{"formula": "WCrP", "sg": "#62", "xc": "r2SCAN", "Drude plasma energy ħΩ_p [eV]": 1.92, "Fermi velocity vF (rms) [×10⁵ m/s]": 1.70, "λ × ρ0 [×10⁻¹⁶ Ω m²]": 26.0, "smallest intraband plasma frequency [eV]": 1.11, "Drude plasma energy (maximum over directions) [eV]": 2.63, "resistivity–mean free path product along the best axis [×10⁻¹⁶ Ω m²]": 15.6}
{"formula": "Li3Ca2IrO6", "sg": "#12", "xc": "r2SCAN", "electron density-of-states effective mass [m_0]": 7.5, "effective density of states in the conduction band at 300 K [cm⁻³]": 5.2e+20, "energy separation to the next conduction band of the same spin [eV]": 0.02, "energy of the opposite-spin conduction band minimum above the CBM [eV]": 2.43, "hole effective mass [m_0]": 14, "DOS effective mass m*_DOS (holes) [m_0]": 11}
{"formula": "C9H4MnN2O4", "sg": "#14", "xc": "r2SCAN+rVV10", "ratio of bulk modulus to shear modulus": 2.59, "compressional wave velocity [km s⁻¹]": 4.84, "transverse acoustic velocity [km s⁻¹]": 2.44, "mean sound velocity vm [km s⁻¹]": 2.74, "TD [K]": 379, "minimal lattice thermal conductivity (k_min) [W/(m·K)]": 1.2}
{"formula": "NiRh2F12", "sg": "P-1", "xc": "r2SCAN+U+rVV10", "principal component of the electric field gradient at the nickel site [×10²¹ V/m²]": 2.13, "EFG asymmetry parameter η at the Ni site": 0.15, "modulus of the nickel nuclear quadrupole coupling e²Qq/h [MHz]": 8.34, "highest Ni NQR frequency [MHz]": 4.19, "principal component of the electric field gradient at the rhodium site [×10²¹ V/m²]": 22.7, "EFG asymmetry parameter η at the Rh site": 0.07}